Computed values

GaInZnO4 (space group No. 160), platinum on the gallium site (Pt_Ga), ordered structure, neutral charge state with 1 unpaired electron by r2SCAN → on-site force constant of Pt along the softest direction 13.6 eV/Å², on-site force constant of Pt along the intermediate principal axis 25.3 eV/Å², Pt self-force constant along the stiffest principal axis 33.7 eV/Å²